{"formula": "triclinic (C2H6)(CH4)(HCl)2(PBrF2)", "sg": "P-1, No. 2", "case": "(110) facet", "xc": "r2SCAN+rVV10", "remark": "perhaps lowered by a distortion", "surface energy σ [J/m^2]": 0.09}
{"formula": "(10-11) hexagonal InPbBi surface", "sg": "P6_3mc, No. 186", "xc": "r2SCAN+rVV10", "remark": "perhaps lowered by a distortion", "surface energy σ [J/m^2]": 0.58}
{"formula": "triclinic K2NaAl3Sn15", "sg": "P1, No. 1", "case": "temperature: 300", "xc": "r2SCAN+rVV10", "lattice contribution to the c-axis thermal conductivity at 300 K from Boltzmann transport theory at the r2SCAN level [W m-1 K-1]": 0.60}
{"formula": "monoclinic NaAlSi6O(CN2)4N6", "sg": "P2_1, No. 4", "xc": "G0W0 with the Bethe-Salpeter equation (from r2SCAN)", "calculated optical band gap (G0W0-BSE) [eV]": 5.63, "G0W0-BSE energy of the first direct exciton [eV]": 5.63, "calculated exciton binding energy included in the optical gap [eV]": 1.47}
{"formula": "hexagonal HgNbO2", "sg": "P-6m2, No. 187", "xc": "r2SCAN meta-GGA", "modulus of rigidity (G) [GPa]": 29, "Young's modulus of elasticity [GPa]": 78}
{"formula": "orthorhombic Be2B2O5", "sg": "Cmc2_1, No. 36", "xc": "r2SCAN meta-GGA", "crystallographic density D_x [g/cm3]": 3.09, "decomposition energy (negative if stable) [meV atom⁻¹]": 71, "cohesive energy [eV per atom]": 6.49}
{"formula": "monoclinic Co4Mn5O10", "sg": "Cc, No. 9", "xc": "r2SCAN+U", "bulk modulus K [GPa]": 143}
{"formula": "tetragonal GeSi3C4", "sg": "I-42m, No. 121", "case": "temperature: 300", "xc": "Boltzmann equation in r2SCAN", "directionally averaged lattice thermal conductivity κ_L at 300 K from the r2SCAN phonon BTE [W m-1 K-1]": 181.95, "minimum over directions of the r2SCAN lattice thermal conductivity (LTC) at 300 K [W m-1 K-1]": 179, "highest-to-lowest directional ratio of lattice thermal conductivity κ_l at 300 K obtained by solving the BTE with r2SCAN force constants": 1.03, "mean relative phonon linewidth at 300 K (BTE, r2SCAN) [%]": 0.17, "ratio of coherence conductivity κ_c to total lattice thermal conductivity κ_L at 300 K (BTE with the r2SCAN functional) [%]": 0.06}
{"formula": "triclinic V6Si4O17", "sg": "P1, No. 1", "case": "temperature: 300", "xc": "Boltzmann equation in r2SCAN+U", "mean fractional phonon linewidth ⟨Γ/ω⟩ at T = 300 K from r²SCAN+U [%]": 1.1, "wave-like tunneling fraction of the lattice thermal conductivity at 300 K from the Boltzmann transport equation with r2SCAN+U [%]": 6.58}
{"formula": "monoclinic SrSnO2", "sg": "C2/c, No. 15", "xc": "HSE06 hybrid DFT", "hole Fermi surface complexity factor (HSE06)": 1.9, "minimum effective mass of holes over all directions at the HSE06 level [mₑ]": 0.57, "maximum effective mass of holes over all directions with the HSE06 hybrid functional [mₑ]": 1.12, "minimum vertical separation between the two highest valence bands near the VBM (HSE06) [eV]": 0.21, "assured p-type complexity factor at the HSE06 level": 1.9, "assured HSE06 hole DOS effective mass [mₑ]": 1.13}
{"formula": "trigonal K13Na2Te", "sg": "P-3m1, No. 164", "xc": "r2SCAN meta-GGA", "remark": "the magnetic order is undecided", "unsigned degree of spin polarisation at E_F [%]": 0.00}
{"formula": "orthorhombic AgHg4Br5", "sg": "Imm2, No. 44", "xc": "r2SCANh", "magnetic moment per atom [μB/atom]": 0.00}